Simulation summary

HSE06 predicts that ZnRh2Co (P4/mmm, #123) has a net spin moment of 0.94 μB per atom. PET-OMAD-S (machine-learned potential) gives YSrSi2 (Amm2, #38) an atomic volume of 23.6 Å3/atom.